First-principles data

r2SCAN predicts that a freestanding sheet of ordered Sn₀.₅Ge₀.₅S₀.₅Se₁.₅ has a unit cell dimension a of 3.679 Å, a b-axis lattice constant of 6.379 Å, an average nearest-neighbor distance of 2.546 Å and a z_max − z_min of the atomic positions of 3.132 Å.

PBE predicts that V2Fe21P6 (space group Fm-3m) has a unit cell dimension a of 11.03 Å.

PBEsol predicts that Cs₂DyCuCl₆ (space group Fm3̄m) has a unit cell dimension a of 10.26 Å, a volumetric mass density of 4.338 g/cc and an average nearest-neighbor distance of 2.733 Å.

PBE gives A15 Mo₃Ga a unit cell dimension a of 4.964 Å, a volumetric mass density of 9.706 g/cc, an average nearest-neighbor distance of 2.555 Å, a shortest Ga–neighbor distance in the first coordination shell of 2.775 Å and a longest Ga bond length in the first coordination shell of 2.775 Å. Experiment gives it a = 4.943 Å (β-W type).

PBE gives Pb2ZrTiO6 (space group P4/mmm) a unit cell dimension a of 5.743 Å, a c of 4.100 Å, a volumetric mass density of 7.977 g/cc and an average nearest-neighbor distance of 2.173 Å.

r2SCAN gives TaWC₂ (space group Pmm2) a unit cell dimension a of 2.857 Å, a b-axis lattice constant of 2.979 Å, a c of 5.160 Å, a volumetric mass density of 14.70 g/cc and an average nearest-neighbor distance of 2.216 Å.

PBEsol gives In₃Al₃Sb₃PAs₂ (space group Cm) a unit cell dimension a of 15.99 Å, a b-axis lattice constant of 4.259 Å, a c of 10.21 Å, a volumetric mass density of 4.827 g/cc, an average nearest-neighbor distance of 2.565 Å and a lattice angle β of the conventional cell of 106.0 degrees.

r2SCAN predicts that ZrTi3S8 (space group C222) (-1.5% biaxial strain in the (001) plane) has a unit cell dimension a of 6.816 Å, a b-axis lattice constant of 10.39 Å, a c of 7.003 Å, a volumetric mass density of 3.289 g/cc, an average nearest-neighbor distance of 2.410 Å and a shortest Zr–neighbor distance in the first coordination shell of 2.510 Å.

PBEsol predicts that Mn₃Fe₃Ga₂ (space group C2/m) (under biaxial strain of +0.8% in the (010) plane) has a unit cell dimension a of 7.921 Å, a b-axis lattice constant of 3.583 Å, a c of 7.442 Å, a volumetric mass density of 8.423 g/cc, an average nearest-neighbor distance of 2.491 Å and a shortest Fe–neighbor distance in the first coordination shell of 2.494 Å.

r2SCAN+D3(BJ) predicts that ordered W₀.₂₅Mo₀.₇₅S₁.₅Se₀.₅ (space group Cm) (pressure: 1.5 GPa) has a unit cell dimension a of 25.18 Å, a b-axis lattice constant of 3.188 Å, a c of 5.518 Å, a volumetric mass density of 6.314 g/cc, an average nearest-neighbor distance of 2.416 Å and a shortest Mo–neighbor distance in the first coordination shell of 2.392 Å.

PBEsol gives In3GaN4 (space group Pm) (-0.8% uniaxial strain along [010]) a unit cell dimension a of 5.597 Å, a b-axis lattice constant of 3.412 Å, a c of 6.009 Å, a volumetric mass density of 6.803 g/cc, an average nearest-neighbor distance of 2.048 Å and a shortest In–neighbor distance in the first coordination shell of 2.119 Å.

PBEsol predicts that ordered In₀.₅Ga₀.₅As₀.₇₅Sb₀.₂₅ (space group P3m1) has a unit cell dimension a of 4.215 Å, a c of 14.01 Å, a volumetric mass density of 5.512 g/cc and an average nearest-neighbor distance of 2.566 Å.